Simulation summary

compound	case	functional	shortest carbon–titanium distance, from the molecule to the surface [Å]	h(Ru) of the precursor above the uppermost heavy atom of the unperturbed layer [Å]	net QTAIM (Bader) charge of the adsorbed species [e]
bare TiC(100) surface	bis(ethylcyclopentadienyl)ruthenium adsorbed on a full inhibitor layer of butanethiol (bound by BuSH → C4H9S* + H*; 2.5 per nm²), less one molecule per cell,, surface cell area 1.21 nm²	r2SCAN+rVV10	3.14	0.9	-0.06